| compound | method | remark | result |
|---|---|---|---|
| a-ZrO2 with a largely disordered Tl3Hf overlayer | DFT-r2SCAN | a learned potential made the glass | metal work function after separation from the dielectric 3.624 eV; unrelaxed interfacial separation energy per unit area 1.410 J/m^2 |
| a-HfO2 with a Mo3Re overlayer | DFT-r2SCAN | a learned potential made the glass | metal work function after separation from the dielectric 3.992 eV; unrelaxed interfacial separation energy per unit area 2.751 J/m^2 |
| largely disordered Tl3Ir on amorphous ZrO2 with 2 O/nm² between them | DFT-r2SCAN | a learned potential made the glass | metal work function after separation from the dielectric 4.105 eV; unrelaxed interfacial separation energy per unit area 1.336 J/m^2 |
| a-ZrO2 with a crystalline PtTc overlayer, with 2 O/nm² at the interface | DFT-r2SCAN | a learned potential made the glass | metal work function after separation from the dielectric 5.672 eV; unrelaxed interfacial separation energy per unit area 2.455 J/m^2 |
| a-ZrO2 with a MnTa overlayer | DFT-r2SCAN | a learned potential made the glass | metal work function after separation from the dielectric 4.049 eV; unrelaxed interfacial separation energy per unit area 3.563 J/m^2 |
| crystalline IrTc on amorphous Al2O3 with 4.5 O/nm² between them | DFT-r2SCAN | a learned potential made the glass | metal work function after separation from the dielectric 5.782 eV; unrelaxed interfacial separation energy per unit area 1.681 J/m^2 |
| a-HfO2 with a crystalline TaAlN2 overlayer, with 7 O/nm² at the interface | DFT-r2SCAN | a learned potential made the glass | metal work function after separation from the dielectric 6.087 eV |
| a-Al2O3 with a largely disordered Ni3Sr overlayer, with 7 O/nm² at the interface | DFT-r2SCAN | a learned potential made the glass | metal work function after separation from the dielectric 2.709 eV |
| a-HfO2 with a Co3V overlayer | DFT-r2SCAN | a learned potential made the glass | metal work function after separation from the dielectric 4.211 eV; unrelaxed interfacial separation energy per unit area 2.458 J/m^2 |
| a-HfSiO4 with a crystalline Sc overlayer | DFT-r2SCAN | a learned potential made the glass | metal work function after separation from the dielectric 3.509 eV; unrelaxed interfacial separation energy per unit area 3.023 J/m^2 |
| a-ZrO2 with a largely disordered La overlayer, with 7 O/nm² at the interface | DFT-r2SCAN | a learned potential made the glass | metal work function after separation from the dielectric 2.765 eV |
| a-Al2O3 with a crystalline IrRu overlayer, with 2 O/nm² at the interface | DFT-r2SCAN | a learned potential made the glass | metal work function after separation from the dielectric 5.742 eV; unrelaxed interfacial separation energy per unit area 1.673 J/m^2 |
| Ni3Ca on amorphous Al2O3 | DFT-r2SCAN | a learned potential made the glass | metal work function after separation from the dielectric 2.596 eV; unrelaxed interfacial separation energy per unit area 2.013 J/m^2 |
| a-ZrO2 with a crystalline TiAlN2 overlayer, with 7 O/nm² at the interface | DFT-r2SCAN | a learned potential made the glass | metal work function after separation from the dielectric 6.512 eV |
| a-HfO2 with a crystalline Zr3HfN4 overlayer | DFT-r2SCAN | a learned potential made the glass | metal work function after separation from the dielectric 2.256 eV; unrelaxed interfacial separation energy per unit area 2.208 J/m^2 |
| a-ZrO2 with a largely disordered La3Cd overlayer | DFT-r2SCAN | a learned potential made the glass | metal work function after separation from the dielectric 2.721 eV; unrelaxed interfacial separation energy per unit area 4.394 J/m^2 |
| a-HfO2 with a largely disordered AgSr overlayer, with 4.5 O/nm² at the interface | DFT-r2SCAN | a learned potential made the glass | metal work function after separation from the dielectric 2.861 eV |
| a-HfO2 with a Sc3Nb overlayer | DFT-r2SCAN | a learned potential made the glass | metal work function after separation from the dielectric 3.143 eV; unrelaxed interfacial separation energy per unit area 4.008 J/m^2 |
| a-HfSiO4 with a crystalline W3TaN4 overlayer, with 2 O/nm² at the interface | DFT-r2SCAN | a learned potential made the glass | metal work function after separation from the dielectric 5.730 eV; unrelaxed interfacial separation energy per unit area 0.710 J/m^2 |
| a-Al2O3 with a crystalline HfMoN2 overlayer, with 2 O/nm² at the interface | DFT-r2SCAN | a learned potential made the glass | metal work function after separation from the dielectric 4.838 eV; unrelaxed interfacial separation energy per unit area 3.385 J/m^2 |
| crystalline ReRh on amorphous HfO2 with 2 O/nm² between them | DFT-r2SCAN | a learned potential made the glass | metal work function after separation from the dielectric 5.423 eV; unrelaxed interfacial separation energy per unit area 1.975 J/m^2 |
| a-ZrO2 with a Zr3Ti overlayer | DFT-r2SCAN | a learned potential made the glass | metal work function after separation from the dielectric 3.485 eV; unrelaxed interfacial separation energy per unit area 4.304 J/m^2 |
| a-Al2O3 with a crystalline NbC overlayer, with 4.5 O/nm² at the interface | DFT-r2SCAN | a learned potential made the glass | metal work function after separation from the dielectric 4.911 eV |
| a-ZrO2 with a largely disordered HfSr overlayer | DFT-r2SCAN | a learned potential made the glass | metal work function after separation from the dielectric 2.771 eV; unrelaxed interfacial separation energy per unit area 4.012 J/m^2 |